Simulation summary

Q: What does GAM give for Ni_Pt⁰ in Ni₃PdPt₂Fe₂ (space group P4mm) (32-atom host supercell)?
A: The electronic density of states near the Fermi level (within about 0.4 eV) is 0.883 states/eV per atom, the spin polarization around the Fermi energy is -62.40 %, the total spin magnetic moment of the cell is 38.83 μB and the largest local magnetic moment (spin contribution) is 3.312 μB.

Task: estimate the DFT-r2SCAN result for a (110) film of Ca4ZrPd5 (about 10 Å thick ({110} on the underlying cubic axes), with La for the outermost Ca).
Answer: E_vac − E_F 2.82 eV

Task: estimate the r2SCAN+D3(BJ) result for Pd_Cu in CuPt₂S₄ (space group P2/m) (1 of 4 replaced).
Answer: energy of substitution 0.61 eV

Task: estimate the MACE-MPA-0 (machine-learned potential) result for the CoRuSc₄ (100) surface (space group I422) (film thickness 9.4 Å).
Answer: γ_surf 1.08 J m-2

Task: estimate the DFT-HSE06 result for Bi_Te (next to 1 Be and 3 Zn) in ordered BeHg₀.₅Zn₀.₅Te₂ (space group P3m1) (1 of 16 replaced) (remark: doubtful: it includes the strain energy of another functional's geometry).
Answer: energy of substitution 2.09 eV

Task: estimate the r2SCAN+D3(BJ)-ATM result for InZnAgTi (space group P4mm).
Answer: electronic density of states near the Fermi level (within about 0.4 eV) 0.537 states/eV per atom

Q: What does DFT-PBEsol give for CdPb₄TeSSe₃ (space group Pm)?
A: The electron effective mass is 0.15 m₀.

Task: estimate the DFT-r2SCAN result for Co_Rh in Cu₂Rh (space group P3̄m1) (1 of 9 replaced).
Answer: a-axis lattice constant 2.603 Å, cell parameter along the c axis 6.294 Å, mean dopant–neighbour distance over the 12 closest atoms 2.596 Å and change in average atomic volume -0.795 %